First-principles data

* two-atom system of uncharged Si and Te in free space, for the lowest-energy unrestricted determinant found: scalar-relativistic MP2 (remark: unlike r2SCAN's) 2M_S at R = 0.45 Å 2
* a random fcc Cu0.917Pt0.083 alloy: r2SCAN mean Bader charge per Cu atom 0.06 e, mean Bader charge per Pt atom -0.68 e
* MeSO3H adsorbed on bare β-Mo2N(001), associative (non-dissociative) adsorption at 0.69 nm⁻²: r2SCAN+rVV10 (remark: this method missed its lab check; the surface is metastable, as it has a lower form; at best metastable, as a reacted form is lower in r2SCAN+rVV10) electronic adsorption energy ΔE<sub>ads</sub>, exothermic negative -1.48 eV
* an adatom of H on the Se face on free-standing monolayer WSSe (Janus 2H): r2SCAN+rVV10 + spin-orbit coupling (remark: the same atoms are lower as another defect; such values missed their lab check) ε(1+/0) − E<sub>v</sub> 0.44 eV, donor ionization energy (1+/0) 1.14 eV, ε(+1/0) vs. vacuum -4.99 eV, acceptor ionization energy (0/1−) 1.33 eV, E<sub>c</sub> − ε(0/1−) 0.25 eV, ε(0/-1) vs. vacuum -4.09 eV
* wurtzite zinc oxide, (Si<sub>Zn</sub>–Li<sub>Zn</sub>) defect complex, charge +1, atom: O with 1 Si at 1.64 Å, 2 Zn at 2.06 Å and 1 Li at 2.22 Å, 1.6 Å from the defect: r2SCAN ΔSCF (remark: such values missed their lab check) O 1s core-electron binding energy shift (ΔCEBE) relative to the pristine lattice 1.45 eV, O 1s BE shift due to initial-state effects, relative to the perfect lattice 0.86 eV, final-state term of the O 1s CLS (referenced to the defect-free bulk) 0.59 eV
* the reaction Co(iPr-dad)2(g) + 2 SiH2Cl2(g) → CoSi2(s) + 2 CH3CH(CH3)NCCHNC(CH3)CH3(g) + 2 H2(g) + 4 HCl(g), iPr-dad: 1,4-diisopropyl-1,4-diazabutadiene: rev-vdW-DF2 (remark: this method missed its lab check, putting depositions too far uphill) electronic reaction energy ΔE<sub>r</sub> 5.05 eV, Δ<sub>r</sub>G at 200 °C, p<sub>i</sub> = 1 bar for every gas 0.93 eV, Δ<sub>r</sub>G at 300 °C, p<sub>i</sub> = 1 bar for every gas 0.19 eV, Δ<sub>r</sub>G at 400 °C, p<sub>i</sub> = 1 bar for every gas -0.55 eV
* Ti<sub>2</sub>PbC MAX phase, single-crystalline, specularity parameter p = 0, average over crystal orientations: r2SCAN + a Boltzmann size-effect model (remark: not checked against measurements; its bulk resistivity comes from a calculation that missed its lab check) thin-film resistivity at 295 K and 5 nm thickness 48.4 μΩ·cm, thin-film resistivity at 295 K and 10 nm thickness 38.5 μΩ·cm, thin-film resistivity at 295 K and 20 nm thickness 33.4 μΩ·cm, thin-film resistivity at 295 K and 50 nm thickness 30.5 μΩ·cm
* a-InGaZnO<sub>4</sub> with interstitial O: HSE06 (relaxed in HSE06) (remark: a learned potential made the glass; not checked against measurements, and a related check on crystals missed) standard deviation over sites of the effective correlation energy U 0.46 eV